Computed values

| crystal | space group | functional | mean distance from Hf to its 15 nearest neighbours [Å] |
|---|---|---|---|
| HfSc2Mn3Ge3 | Amm2 | r2SCAN | 3.111 |